Calculated properties

| formula | symmetry | case | theory | result | measured |
|---|---|---|---|---|---|
| B2 cesium iodide | - | - | r2SCAN+rVV10 | largest principal effective mass of holes 1.16 m_e; VB1–VB2 splitting at the VBM 0.89 eV; minimum energy separation to the next conduction band for states near the CBM 0.00 eV; minimum VB1–VB2 splitting over states near the VBM 0.00 eV; max(⟨me*⟩, ⟨mh*⟩) 1.16 m_e; ratio of the larger to the smaller of the average electron and hole effective masses 2.09 | - |
| magnesium tetraphosphide | P2₁/c | - | DD-r2SCANH | calculated electronic band gap 1.3 eV | - |
| Ba2ZnWO6 | Fm-3m | - | DFT (r2SCAN) | ε(0) 32 | static permittivity = 29.1 (ceramic, at 6.8 GHz, sintered at 1330 C) |
| La3Cu4P4O2 | I4/mmm | - | r2SCAN+rVV10 | cell volume per atom 17 Å³ per atom | - |
| vanadium dioxyfluoride | P2₁/m | - | r2SCAN+rVV10 | density 3.60 g/cm3; cohesive energy Ec 5.54 eV/atom | - |
| Ca1 O4 Pb1 Sr2 | Fmm2 | - | DFT (r2SCAN) | magnetic moment per atom 0.0 μB per atom | - |
| Ac2 In4 Rh1 Tl4 | P4/mmm | - | DFT (r2SCAN) | cell volume per atom 28 Å³ per atom | - |
| AuBe | P213 | - | phonons alone in PBEsol, at 300 K | electron mean free path λ (300 K) 8.0 nm | - |
| B1 Ir3 Ru1 | R3m | - | DFT (r2SCAN) | calculated electronic band gap 0.0 eV | - |
| Ir5 Pt1 Sn1 Ti1 | P4/mmm | - | DFT (r2SCAN) | magnetic moment per atom 0.0 μB per atom | - |
| Ca1 Ga1 Zn1 | Imm2 | - | DFT (r2SCAN) | hyperbolic window width ΔE 0.00 eV; C* (CIE L*C*h) 5; L* 83; colour coordinate a* -3; CIELAB yellow-blue coordinate b* 4; smallest principal value of ħω_p 3.67 eV | - |
| Cs1 Sb3 Te2 | C2 | - | r2SCAN+rVV10 | ΔEf -0.4 eV/atom | - |
| In2 Se2 Te3 | Cmc2₁ | - | r2SCAN+rVV10 | ΔEf -0.4 eV/atom | - |
| Cu1 Ga1 Ge2 P4 | Pc | - | DFT (r2SCAN) | density 4.32 g/cm3; energy relative to the most stable decomposition products 13 meV/atom; cohesive energy Ec 3.74 eV/atom | - |
| Li2 Na1 Sb1 | Fm3̄m | carriers: electrons | a thermal average over PBEsol's bands (fitted to HSE06's) | HSE06 conductivity effective mass of electrons 0.275 m_e | - |
| Ge1 Se2 Sn1 | P4/mmm | - | r2SCAN+rVV10 | cell volume per atom 24 Å³ per atom | - |